compound; symmetry; case; functional; remark; theoretical VBM–CBM gap [eV]
CoNi4(001) surface; I4/m, tetragonal; 5.2 Å thin film; HSE06 hybrid DFT; -; 0.00
Mn2GeI6; P-31m; sheet, 1 layer; HSE06 hybrid DFT; not the ground state; 3.58
Pd2AsSe(001) surface; P21/c, monoclinic; 11.4 Å thin film; HSE06 hybrid DFT; -; 0.00
La2Ru2SnSi; P4mm, tetragonal; -; r2SCAN meta-GGA; -; 0.00